{"compound": "surface reaction CH2OH_ads → CHOH_ads + H_ads on HfN(100), Hf/N termination", "method": "rev-vdW-DF2", "C-H distance in the transition state (breaking bond) [Å]": 1.90, "magnitude of the transition state's imaginary frequency (rigid slab) [cm-1]": 809, "net Bader charge on the adsorbate in the transition state [e]": -0.96, "zero-point correction to the forward barrier [eV]": -0.17}
{"compound": "the reaction Ni(tmeda)Cl2* → Ni(CH3N(CH2)CH2CH2N(CH3)CH3)Cl2* + H* on Al-terminated Ni2Al3(10-11)", "system": "tmeda: tetramethylethylenediamine", "method": "rev-vdW-DF2", "remark": "it probably has a faster way to split", "C-H distance in the transition state (breaking bond) [Å]": 1.52, "magnitude of the transition state's imaginary frequency (rigid slab) [cm-1]": 1263, "net Bader charge on the adsorbate in the transition state [e]": -3.60, "zero-point correction to the forward barrier [eV]": -0.21}
{"compound": "*CHNCH → *CHNC + *H over Pt(111)", "method": "rev-vdW-DF2", "C-H distance in the transition state (breaking bond) [Å]": 1.49, "magnitude of the transition state's imaginary frequency (rigid slab) [cm-1]": 761, "net Bader charge on the adsorbate in the transition state [e]": -0.14, "zero-point correction to the forward barrier [eV]": -0.17}
{"compound": "CH3CH2OH* → CH3CHOH* + H* on Mo(110) already carrying 4.5 × 10¹⁴ N(CH3)2/cm²", "system": "1.12 nm² cell", "method": "rev-vdW-DF2", "remark": "the layer rearranges into a higher form than its reference, and a lower one may exist", "C-H distance in the transition state (breaking bond) [Å]": 1.58, "magnitude of the transition state's imaginary frequency (rigid slab) [cm-1]": 857, "net Bader charge on the adsorbate in the transition state [e]": -0.41, "zero-point correction to the forward barrier [eV]": -0.22}
{"compound": "the reaction CH3C(O)2CHC(CH)O* → CH3C(O)2CHC(C)O* + H* on Rh(100)", "method": "rev-vdW-DF2", "C-H distance in the transition state (breaking bond) [Å]": 1.53, "magnitude of the transition state's imaginary frequency (rigid slab) [cm-1]": 734, "net Bader charge on the adsorbate in the transition state [e]": -1.42, "zero-point correction to the forward barrier [eV]": -0.14}
{"compound": "the reaction CH3CH* → CH2CH* + H* on Al/Ru-terminated RuAl(110)", "method": "rev-vdW-DF2", "C-H distance in the transition state (breaking bond) [Å]": 1.56, "magnitude of the transition state's imaginary frequency (rigid slab) [cm-1]": 767, "net Bader charge on the adsorbate in the transition state [e]": -0.66, "zero-point correction to the forward barrier [eV]": -0.09}
{"compound": "*CH2CCH(CH2)O → *CH2CH(O)CCH + *H over Ir(100)", "method": "rev-vdW-DF2", "C-H distance in the transition state (breaking bond) [Å]": 1.52, "magnitude of the transition state's imaginary frequency (rigid slab) [cm-1]": 867, "net Bader charge on the adsorbate in the transition state [e]": -0.83, "zero-point correction to the forward barrier [eV]": -0.16}